Simulation summary

Within r²SCAN+rVV10, triclinic K2GeSe3 in P-1 (at 300 kelvin) is found to have a median free path (heat carriers) of 9.5 nm, a median speed (heat carriers) of 1.4 km/s and a median lifetime (heat carriers) of 5.5 ps. half-Heusler MgCuSb was studied in r2SCAN, where its plasma energy equals 2.2 eV, its root mean square Fermi speed equals 0.58 ×10⁶ m/s, its coupling weighted logarithmic mean phonon energy equals 14 meV, its coupling weighted root mean square phonon energy equals 18 meV, its lambda times mean square phonon energy equals 33 meV² and its phonon energy below which half of lambda lies equals 15 meV. Within r²SCAN+rVV10, BiAuO3 in Pnma (at 600 K) is found to have a frequency below which heat is carried (50%) of 45 cm-1 and a frequency below which heat is carried (90%) of 154 cm-1. Within r2SCAN, rhombohedral Sr6ScAl(BO3)6 in R-3 (at 600 kelvin) is found to have a frequency below which heat is carried (50%) of 61 cm-1 and a frequency below which heat is carried (90%) of 178 cm-1.